W substituting for Ga together with added H near the amorphous SiO₂/amorphous InGaZnO₄ interface (structural model 2), 1.8 angstroms inside the InGaZnO₄ (amorphous) from interface 1
functional: HISS
remark: one site in one model; one charge is only metastable; the glass itself may hold the carrier; the passivant doesn't stay bonded at the defect; includes a wider rearrangement of the stack; not checked against measurements
Fermi level above the amorphous InGaZnO₄ VBM at which charge states +1 and 0 have equal formation energy: 4.06 eV